Computed values

r²SCAN + spin-orbit coupling predicts that radium lanthanum protactinium oxide (Ra$_{2}$LaPaO$_{6}$) (Fm$\bar{3}$m, cubic) has a valence spin splitting of 0.00 meV, a valence spin splitting coefficient α of 0.00 eV Å, a conduction spin splitting of 0.00 meV and a conduction spin splitting coefficient α of 0.00 eV Å.
r²SCAN + spin-orbit coupling gives yttrium bismuth scandium oxide (YBi$_{2}$ScO$_{6}$) (R3, rhombohedral) a valence spin splitting of 0.00 meV, a conduction spin splitting of 310 meV and a conduction spin splitting coefficient α of 1.1 eV Å.
r²SCAN + spin-orbit coupling gives AlAsO$_{4}$ (aluminum orthoarsenate) (P3$_{1}$21, trigonal) a valence spin splitting of 0.00 meV and a conduction spin splitting of 0.00 meV.
r²SCAN + spin-orbit coupling gives indium gallium fluoride (In$_{5}$GaF$_{8}$) (I$\bar{4}$, tetragonal) a valence spin splitting of 5 meV and a conduction spin splitting of 0.00 meV.
r²SCAN + spin-orbit coupling predicts that C$_{12}$H$_{19}$O$_{4}$P (P2$_{1}$, monoclinic) has a valence spin splitting of 0.00 meV and a conduction spin splitting of 0.00 meV.
r²SCAN + spin-orbit coupling predicts that strontium yttrium indium sulfide (Sr$_{2}$YInS$_{5}$) (Cmc2$_{1}$, orthorhombic) has a valence spin splitting of 9 meV, a valence spin splitting coefficient α of 0.17 eV Å and a conduction spin splitting of 0.00 meV.
r²SCAN + spin-orbit coupling predicts that Ba$_{2}$HOBr (P3m1, trigonal) has a valence spin splitting of 51 meV and a conduction spin splitting of 1 meV.
r²SCAN + spin-orbit coupling predicts that C$_{12}$H$_{19}$NOZn (P$\bar{1}$, triclinic) has a valence spin splitting of 0.00 meV, a valence spin splitting coefficient α of 0.00 eV Å, a conduction spin splitting of 0.00 meV and a conduction spin splitting coefficient α of 0.00 eV Å.